Calculated properties

Task: estimate the rev-vdW-DF2 result for Ag8Al [I4/mmm] (+3% biaxial strain in the (110) plane, other dimensions held).
Answer: density of states within about 0.2 eV of the Fermi level 0.286 states/eV per atom